First-principles data

Calculations on Mg2Cd3TeS4 (I-4m2) with r²SCAN (remark: signs depend on the cell's orientation) yield a NLO coefficient d31 of -9.75 pm/V.
With r²SCAN, we obtain for CaHfV2O8 (I-4m2) (remark: signs depend on the cell's orientation) a NLO coefficient d31 of -2.10 pm/V.
Calculations on LaSiO3F (P-62c) with r²SCAN (remark: signs depend on the cell's orientation) yield a NLO coefficient d11 of 1.22 pm/V.
With r²SCAN, we obtain for K2ReH9 (P-62m) (remark: signs depend on the cell's orientation) a NLO coefficient d11 of -0.06 pm/V.
With r²SCAN, we obtain for minyulite (KAl2(PO4)2(OH)·4H2O) (remark: signs depend on the cell's orientation) a NLO coefficient d32 of 0.53 pm/V, a NLO coefficient d31 of 0.34 pm/V and a NLO coefficient d33 of -0.09 pm/V.
Calculations on chalcopyrite MgGeP2 with r²SCAN (remark: signs depend on the cell's orientation) yield a NLO coefficient d14 of 62.7 pm/V.
Calculations on Ba2TiSi2O8 (P4bm) with r²SCAN (remark: signs depend on the cell's orientation) yield a NLO coefficient d31 of -3.15 pm/V and a NLO coefficient d33 of 1.20 pm/V.
With r²SCAN, we obtain for Li4Al3Si3O12Cl (P-43n) (remark: signs depend on the cell's orientation) a NLO coefficient d14 of 0.21 pm/V.
With r²SCAN, we obtain for Ba3Sr3As4P2 (P-62m) (remark: signs depend on the cell's orientation) a NLO coefficient d11 of -12.8 pm/V.
With r²SCAN, we obtain for Bi(CO3)F (P-62m) (remark: signs depend on the cell's orientation) a NLO coefficient d11 of 2.00 pm/V.
Calculations on KCu2VS4 (Ama2) with r²SCAN (remark: signs depend on the cell's orientation) yield a NLO coefficient d32 of -11.9 pm/V, a NLO coefficient d33 of -10.1 pm/V and a NLO coefficient d31 of 5.95 pm/V.
Calculations on BaCaCdSb2 (Cmc2_1) with r²SCAN (remark: signs depend on the cell's orientation) yield a NLO coefficient d31 of -24.2 pm/V, a NLO coefficient d32 of -5.64 pm/V and a NLO coefficient d33 of 5.50 pm/V.